Computed values

When orthorhombic Zr₃GeO (Cmcm) is calculated with r²SCAN, the minimum eigenvalue of the electron-phonon resistivity tensor ρe-ph at 300 K is 29.34 μΩ-cm. We ran GGA-PBEsol on orthorhombic Sc₄As₃S (Cmmm) and found that its minimum eigenvalue of the electron-phonon resistivity tensor ρe-ph at 300 K is 15.92 μΩ-cm, its ratio of the resistivity along the least conductive direction to that along the most conductive is 1.05, its ρph(77 K) from Ziman's resistivity formula is 1.61 μΩ-cm, its temperature coefficient of the phonon-limited resistivity at 300 K is 0.391 % per K, its Drude relaxation time at 300 K is 18.8 fs and its PBEsol plasma energy is 3.98 eV. We ran GGA-PBEsol on antiperovskite InSc₃N (Pm-3m) and found that its minimum eigenvalue of the electron-phonon resistivity tensor ρe-ph at 300 K is 19.49 μΩ-cm, its ratio of the resistivity along the least conductive direction to that along the most conductive is 1.00, its ρph(77 K) from Ziman's resistivity formula is 1.46 μΩ-cm, its temperature coefficient of the phonon-limited resistivity at 300 K is 0.426 % per K, its Drude relaxation time at 300 K is 28.5 fs and its PBEsol plasma energy is 2.97 eV. When hexagonal NbInS₂ (P-6m2) is calculated with GGA-PBEsol, the minimum eigenvalue of the electron-phonon resistivity tensor ρe-ph at 300 K is 51.05 μΩ-cm, the ratio of the resistivity along the least conductive direction to that along the most conductive is 1.14, the ρph(77 K) from Ziman's resistivity formula is 10.63 μΩ-cm, the temperature coefficient of the phonon-limited resistivity at 300 K is 0.362 % per K, the Drude relaxation time at 300 K is 10.4 fs and the PBEsol plasma energy is 2.90 eV. We ran r²SCAN on InTi₂C MAX phase and found that its minimum eigenvalue of the electron-phonon resistivity tensor ρe-ph at 300 K is 8.74 μΩ-cm. We ran GGA-PBEsol on hexagonal GaCaGe (P6₃/mmc) and found that its minimum eigenvalue of the electron-phonon resistivity tensor ρe-ph at 300 K is 57.39 μΩ-cm, its ratio of the resistivity along the least conductive direction to that along the most conductive is 1.25, its ρph(77 K) from Ziman's resistivity formula is 10.93 μΩ-cm, its temperature coefficient of the phonon-limited resistivity at 300 K is 0.355 % per K, its Drude relaxation time at 300 K is 14.3 fs and its PBEsol plasma energy is 2.36 eV. We ran r²SCAN on rhombohedral ZnCu₃Mg₂ (R-3m) and found that its minimum eigenvalue of the electron-phonon resistivity tensor ρe-ph at 300 K is 4.10 μΩ-cm, its ratio of the resistivity along the least conductive direction to that along the most conductive is 1.30, its phonon contribution to the resistivity at 77 K (Ziman formula, r2SCAN meta-GGA) is 0.71 μΩ-cm, its phonon-limited (1/ρ)(dρ/dT) at T = 300 K from r2SCAN is 0.366 % per K, its electron transport lifetime τtr at 300 K (Drude model, r2SCAN) is 17.4 fs and its ħω_p (r²SCAN) is 7.62 eV. We ran GGA-PBEsol on cubic perovskite BaNbO3 (Pm-3m) and found that its minimum eigenvalue of the electron-phonon resistivity tensor ρe-ph at 300 K is 8.59 μΩ-cm, its ratio of the resistivity along the least conductive direction to that along the most conductive is 1.00, its ρph(77 K) from Ziman's resistivity formula is 0.48 μΩ-cm, its temperature coefficient of the phonon-limited resistivity at 300 K is 0.501 % per K, its Drude relaxation time at 300 K is 25.0 fs and its PBEsol plasma energy is 4.77 eV.